r2SCAN+rVV10 gives a Pca2_1 Hf0.5Zr0.5O2 (001) slab in vacuum (6 cation layers) (polar axis c, Hf and Zr in alternate planes, 1×2 cell, with 2 × (OH⁻ added on the positive face and H⁺ added on the negative face), doped with 2 Gd for Hf and 1 O vacancy per 53 Å² cell, dopants in the outermost cation layer at the polarization's positive face) (remark: not checked against measurements; includes a lasting rearrangement of the host; sensitive to the arrangement of H) a Δ[E_vac(+P face) − E_vac(−P face)] on doping of 0.02 eV.

rev-vdW-DF2 gives an ordered monolayer of the carboxylic acid C5H10O2 (R-COOH → RCOO* + H*, R = butyl, H* on a surface anion) on bare (0001) surface of α-Al2O3 (molecular coverage 3.41 nm⁻², 2 per periodic cell) (remark: a surface atom has sunk, which raises the work function, and another form may be as low) a number of gauche defects in the tails of 0 per cell, a mean number of adsorbate–substrate bonds of 1 per molecule and a bond length ⟨r(O_mol–Al_surf)⟩ of 1.79 angstrom.

HSE06 gives a substitutional Tl atom in Si (charge 0, spin 1/2, about C3v symmetry, nucleus: Si with 3 Si at 2.32 to 2.35 Å and 1 Tl at 2.53 Å, 4.14 Å from the atom with the most spin, mean of 3 alike) (remark: probably depends on the cell's size; the isotropic part lacks core polarization) an isotropic hyperfine constant a(²⁹Si) of 2.83 MHz and a silicon-29 dipolar hyperfine coupling constant (A∥ − A_iso)/2 of -3.61 MHz.

HSE06 (partly with r2SCAN force constants) + T-matrix and Boltzmann transport gives a Ta-for-Al substitution in AlN (defects of charge +2 at 1 × 10²⁰ cm⁻³, no scattering by free electrons or holes) (remark: the same calculation in r2SCAN missed its lab check on dopants that give free carriers; the defect's scattering is probably a little low) a phonon thermal conductivity normal to the c-axis at 300 K of 101 W/m-K and a lattice thermal conductivity along the c axis at 300 K of 105 W/m-K.

PBE0-D3(BJ) on r2SCAN+rVV10 geometries gives one H2 molecule in non-crystalline sp² BN (at the migration bottleneck of one glass model, inside a ring with 7 B and 7 N members, centred 2 Å from the nearest atom before gas insertion, tightest contact 1.93 Å from guest H to host N) (remark: not checked against measurements; the glass is a bond-switching model; for the intact gas, which may also react with the glass) a gas permeation barrier, taken as the maximum insertion energy along the easiest path through the glass with respect to the free gas of 1.38 eV and a migration energy E_m (deepest site to the peak of the lowest-barrier path across the glass) of 1.57 eV.

LAK on r2SCAN geometries predicts that β-Ga2O3 (C2/m) with Hf on 8.33% of the Ga sites (3.2×10²¹ cm⁻³) (periodic array of neutral dopants, site beside 6 O, at the undoped r2SCAN lattice, no spin-orbit coupling) (remark: not checked against measurements) has a doped-to-undoped band velocity ratio at the Fermi surface, corrected for supercell band folding of 0.94, a retained spectral weight (unfolded band, Fermi surface) of 91 %, a Hf-derived fraction of the band at the Fermi level E_F of 5.0 % and a wavefunction weight of the undoped band on the replaced atom at k_F of 4.0 %.

r2SCAN-D4//ωB97X-D3(BJ) gives the process e⁻ + ZrF3(OH) → ZrF3⁻ + OH (DEA, gas phase) (remark: not checked against measurements) a thermochemical threshold at 0 K of 4.59 eV.

r2SCAN+rVV10//rev-vdW-DF2 gives MoO(OH)Br2/t-MoSi2(112) (Si-terminated) (remark: the same calculation in rev-vdW-DF2 missed its lab check; the surface itself rearranges) a formation energy referenced to solid Mo and gas-phase HBr, H2O and H2 of -4.41 eV.

r2SCAN gives an O atom (bonded to 2 In and 2 Zn; 3.11 Å from the defect) at an O vacancy (charge 0; the missing O was bonded to 3 In and 1 Zn; nearest metals In at 1.7 Å, In at 2.1 Å, Zn at 2.4 Å, In at 2.7 Å and Zn at 3.1 Å) in amorphous 4:2:3 indium-gallium-zinc oxide (remark: such values missed their lab check; a learned potential made the glass; it may ionize in a larger cell) a ¹⁷O QCC (C_Q) of 2.34 MHz and a quadrupolar asymmetry parameter η_Q of 0.09.

HSE06 on r2SCAN+rVV10 geometries gives magnesium-substituted bulk GaN in the graphite-like hexagonal phase (sheets held planar, 12.5% of cations substituted, compensated by removing 4.17% of the nitrogen) (zero stress, one Ga42Mg6N46 special quasirandom structure (SQS)) (remark: not checked against measurements) a relative energy (wurtzite phase = 0) of 363.8 meV per formula unit.

RPA@PBEsol//r2SCAN+rVV10 predicts that TiCl4 adsorbed at the bare (110) facet of GaAs (adsorbed as the whole molecule, 0.74 per square nanometre) (remark: not checked against measurements) has a ΔE_ads (negative means binding) of -1.00 eV.

harmonic transition-state theory on r2SCAN+rVV10//rev-vdW-DF2 predicts that the reaction Cu(dmap)* + H* → Cu* + Hdmap* on Cu(111) (Hdmap: 1-dimethylamino-2-propanol, dmap: 1-dimethylamino-2-propoxide) (remark: the same calculation in rev-vdW-DF2 missed its lab check on barriers; the saddle is only one stage's, and another may be higher; DFT didn't follow the whole path) has a log10 of the forward rate constant in site⁻¹ s⁻¹ at 200 °C and unit coverages of 2.3, a log10 of the forward rate constant in site⁻¹ s⁻¹ at 300 °C and unit coverages of 4.3, a log10 of the forward rate constant in site⁻¹ s⁻¹ at 400 °C and unit coverages of 5.7 and a log10 of the reverse rate constant in s⁻¹ at 300 °C, per site at unit coverages of 12.1.

ωB97M-V//ωB97X-D3(BJ) predicts that the gas-phase dissociative ionization e⁻ + Rh(allyl)(CO)3 → Rh(allyl)(CO)2⁺ + CO + 2 e⁻ (remark: not checked against measurements; far from the other functionals) has a thermochemical threshold at 0 K of 8.00 eV.

PW6B95-D3(BJ)//ωB97X-D3(BJ) predicts that the product complex of the gas-phase reaction HfCp2Cl2 + SiH(NH2)3 → HfHCpCl2 + Si(NH2)3(cyclo[CHCHCHCHCH]) (singlet; second reactant: a molecular model of a hydride on nitride; surface modeled: silicon nitride) (remark: not checked against measurements) has a ΔH(298 K) relative to separated reactants of 75.4 kJ/mol.

r2SCAN+rVV10 gives wurtzite AlN doped with 8.33% Er on the cation sites (stress-free, single Al44Er4N48 special quasirandom structure, collective polarization reversal through the hexagonal-BN-like intermediate) (remark: 4f levels left out) a volume per cation at the transition state of 20.60 Å³, a c/a at the transition state of 1.284 and a theoretical band gap E_g (at the transition state) of 3.37 eV.

r2SCAN+rVV10 predicts that the polar Pca2₁ phase of ZrO2 with 6.25 cat.% In and 6.25 cat.% Ta (σ = 0, Zr28In2Ta2O64 SQS (one configuration), lowest path found for P reversal of 32 f.u., no constraint on the path) (remark: not checked against measurements) has a switching barrier E_b of 38.8 meV per formula unit.